compound; space group; system; method; HSE06 conduction-band discontinuity Ec − Ec(Si) [eV]; hole barrier Φh from Si at the HSE06 level [eV]; lowest barrier to carrier injection from silicon with the HSE06 hybrid functional [eV]
SrTiTeO6 (0001); P312; against: Si; band alignment (HSE06, as a correction to r²SCAN+rVV10); 2.83; 0.35; 0.35
Ga2AlI5 (010); P21/c; against: Si; band alignment (HSE06, as a correction to r²SCAN); 1.51; 0.82; 0.82